Computed values

Calculations on trigonal Ag1 Al6 Cu1 Ni2 (P3m1) with MACE-MPA-0 (machine-learned potential) yield a C44 of 59.62 GPa, a Poisson's ratio from the Hill-averaged bulk and shear moduli of 0.285, a longitudinal sound velocity vl (polycrystalline) of 6.116 km s⁻¹, a S-wave velocity of the polycrystalline material of 3.355 km s⁻¹ and a Debye temperature ΘD from the average sound velocity of 451.4 K. With r2SCAN+SOC, we obtain for tetragonal Ge1 P2 Pb1 Pt10 (I4/mmm) (remark: doubtful: it includes the strain energy of another functional's geometry) a formation energy referenced to the P4/mmm phases of Pt5PbP and Pt5GeP of 12.14 meV atom⁻¹. With PBEsol, we obtain for neutral Vac_Pt (9-fold site) in monoclinic Ca1 P1 Pt3 (C2/m) (30-atom supercell, referenced to the pure elements) a formation energy of 0.93 eV. Calculations on Pt_Pd in tetragonal Ag3 Hf2 Pd1 (P4mm) (substitution level 1/4) with PBEsol yield a lattice parameter a of 3.477 Å, a unit-cell edge length c of 8.726 Å, a mean dopant–neighbour distance over the 10 closest atoms of 2.845 Å and a per-atom volume change ΔV/V0 of 0.139 %. Calculations on neutral Vac_Ca in tetragonal Ag1 C1 Ca2 Ni1 (P4/mmm) (30-atom supercell, referenced to the pure elements) with HSE06 (remark: doubtful: it includes the strain energy of another functional's geometry) yield a formation energy of 2.53 eV. Experimentally, Mn2B (I4/mcm) has a formation enthalpy of -91.6 kJ/mol (tetragonal, 298 K). Calculations on tetragonal Mn2B (dimanganese boride) (I4/mcm) with optB86b-vdW (remark: doubtful: it includes the strain energy of another functional's geometry) yield a formation energy per atom of -0.44 eV per atom. Calculations on monoclinic C2 Ge2 Si1 Sn3 (Pm) with PBEsol yield an electronic density of states near the Fermi level (within about 0.4 eV) of 0.269 states/eV per atom. With r2SCAN+rVV10, we obtain for orthorhombic Co1 Cr1 Mg1 S4 (Imma) a calculated width of the largest electronic gap close to EF of 1.019 eV and a calculated E_LUMO − E_HOMO of 1.019 eV. With HSE06+D3, we obtain for a 2D sheet of monoclinic Br6 Mg2 Ni1 (C2/m) (2 layers thick) a mean distance to the closest neighbouring atom of 2.610 Å, a thickness t measured between outermost atomic centres of 9.487 Å and an average interlayer spacing of 6.454 Å. Calculations on Ge substituting for P in AuPSe4 (P-1) (1 in 6) with HSE06+D3(BJ) yield a substitutional energy of 0.59 eV. With PBEsol, we obtain for the (001) surface of ZnVO3 (P-1) (5.0 Å film) a surface energy of 0.47 J/m^2. Calculations on cubic Bi1 In1 Ni1 (F-43m) with PBEsol yield an electronic density of states near the Fermi level (within about 0.2 eV) of 0.419 states/eV per atom, a ⟨vF⟩ of 7.681 10⁵ m/s, an arithmetic mean of the Voigt and Reuss shear moduli of 28.98 GPa, a Young's modulus (Voigt–Reuss–Hill average) of 78.02 GPa, a C11 of 142.4 GPa and a C12 of 55.68 GPa.